Computed values

Calculations on the reaction MnBr(CO)2(g) + e⁻ → Mn(CO)2⁺(g) + Br⁻(g) + e⁻ with B2GP-PLYP-D3(BJ)//ωB97X-D3(BJ) (remark: not checked against measurements; spin-contaminated) yield a thermochemical threshold E<sub>th</sub>(0 K) of 6.60 eV.
Calculations on dissociative electron attachment to gas-phase PtCl(CO) producing PtCl⁻ and CO with PBE0-D3(BJ)//ωB97X-D3(BJ) (remark: not checked against measurements) yield a thermochemical threshold E<sub>th</sub>(0 K) of 0.67 eV.
With CCSD(T)//ωB97X-D3(BJ), we obtain for the gas-phase dissociative ionization e⁻ + Sc(vinyl)Cl2 → Sc(vinyl)Cl⁺ + Cl + 2 e⁻ (remark: not checked against measurements) a thermochemical threshold E<sub>th</sub>(0 K) of 11.71 eV.
With ωB97M-V//ωB97X-D3(BJ), we obtain for the gas-phase dissociative ionization e⁻ + Al(dmae) → Al⁺ + dmae + 2 e⁻ (dmae: 2-dimethylaminoethoxo) (remark: not checked against measurements; unsure, as CCSD(T) disagrees) a thermochemical threshold E<sub>th</sub>(0 K) of 10.98 eV.
With ωB97M-V//ωB97X-D3(BJ), we obtain for the gas-phase dissociative ionization e⁻ + FeI2 → FeI⁺ + I + 2 e⁻ (remark: not checked against measurements; includes a large, rough spin-orbit shift) a thermochemical threshold E<sub>th</sub>(0 K) of 10.94 eV.
With B2GP-PLYP-D3(BJ)//ωB97X-D3(BJ), we obtain for the gas-phase ion-pair formation e⁻ + RhCp(CO)(OH2) → RhCp(CO)⁻ + H2O⁺ + e⁻ (remark: not checked against measurements) a thermochemical threshold E<sub>th</sub>(0 K) of 11.63 eV.
Calculations on the gas-phase dissociative electron attachment e⁻ + InMe2(SiMe3) → InMe(SiMe3)⁻ + CH3 with PBE0-D3(BJ)//ωB97X-D3(BJ) (remark: not checked against measurements) yield a thermochemical threshold E<sub>th</sub>(0 K) of 1.34 eV.
Calculations on the CH<sub>2</sub>⁻ + N dissociation channel of electron attachment to an isolated H<sub>2</sub>CN molecule (parent molecule: methaniminyl radical) with ωB97M-V//ωB97X-D3(BJ) (remark: not checked against measurements) yield a thermochemical threshold E<sub>th</sub>(0 K) of 5.85 eV.